First-principles data

Cu2ZnSiS4 (Pmn21), +4.5% uniaxial strain along [010]
functional: r2SCAN
mean electron mass: 0.24 m_e

Sc2VPO8 (Amm2)
functional: PBEsol
mean electron mass: 1.78 m_e

C7H3IN4 (P21)
functional: LDA
remark: doubtful
mean electron mass: 8.82 m_e

AlGaWO6 (P-31c)
functional: LDA
remark: doubtful
mean electron mass: 1.69 m_e

BaBiSe2F (P4/nmm)
functional: AM05
mean electron mass: 0.15 m_e

C10H4Cl2N2S (P-1), at p = 1.5 GPa
functional: HSE06+D3
remark: doubtful
mean electron mass: 2.12 m_e

PbS2O8 (C2/m)
functional: rev-vdW-DF2
mean electron mass: 1.39 m_e

AgAuGeO2 (C2/c), fixed AgAuSnO2 cell
functional: mBJ
mean electron mass: 1.62 m_e

C6H4S4 (P2_1/c)
functional: mTASK
remark: doubtful
mean electron mass: 1.19 m_e

C26H10F2N4S2 (P-1), at p = 1 GPa
functional: LDA
mean electron mass: 1.21 m_e

LiCrSe2 (R-3m)
functional: WC
remark: doubtful
mean electron mass: 0.78 m_e

BaAgCuSe2 (Cmme)
functional: LDA
remark: doubtful
mean electron mass: 0.46 m_e

K2NiF4-type calcium orthogermanate, (100) plane strained biaxially by +1.5%
functional: r2SCAN
mean electron mass: 0.42 m_e

calcite-type InBO3 (R-3c)
functional: LDA
mean electron mass: 0.45 m_e

In2Al4As5Sb (P3m1)
functional: rSCAN
mean electron mass: 0.10 m_e

brownmillerite barium indate
functional: r2SCAN
mean electron mass: 0.27 m_e